Calculated properties

Task: estimate the r2SCAN molecular dynamics result for the recoil ejection of F from the surface of initially clean Si(100)-p(2×2) (asymmetric dimers) with 0.8 HF/nm² added (momentum imparted along the outward normal to the topmost atom, F, held to the surface by 1 F-Si bond, 1.18 nm² surface cell at 0 K) (remark: not checked against measurements).
Answer: residual outward E_k of escaped F (est., E_recoil = 6.822 eV) 0.16 eV and residual outward E_k of escaped F (est., E_recoil = 8.409 eV) 2.04 eV

Q: What does r2SCAN molecular dynamics give for the recoil ejection of F from the surface of initially bare Cu(111), then modified (added F: 4.6 per nm²) (kick along the outward normal to the F atom, which has 3 F-Cu bonds to the surface and is outermost, 0.66 nm² cell at 0 K) (remark: not checked against measurements; the fragment may still share charge with the slab where its flight was stopped)?
A: The residual outward E_k of escaped F (est., E_recoil = 4.279 eV) is 0.12 eV.

Q: What does r2SCAN molecular dynamics give for the recoil ejection of F from the surface of Si0.5Ge0.5(100)-(2×1), with one H on each dimer atom, then modified (H replaced by F: 1.6 per nm²) (kick along the outward normal to the F atom, which has 1 F-Si bond to the surface and is outermost, 1.22 nm² cell at 0 K) (remark: not checked against measurements)?
A: The residual outward E_k of escaped F (est., E_recoil = 6.783 eV) is 0.17 eV and the residual outward E_k of escaped F (est., E_recoil = 8.493 eV) is 2.15 eV.

Q: What does r2SCAN molecular dynamics give for the recoil ejection of F from the surface of fluorinated MgO(111), with 13.1 bridging F per nm² (F knocked outward at 0° to the surface normal, no atom higher, 3 F-Mg bonds to the substrate, 0.91 nm² supercell at 0 K) (remark: not checked against measurements)?
A: The residual outward E_k of escaped F (est., E_recoil = 9.681 eV) is 0.63 eV and the residual outward E_k of escaped F (est., E_recoil = 11.49 eV) is 2.47 eV.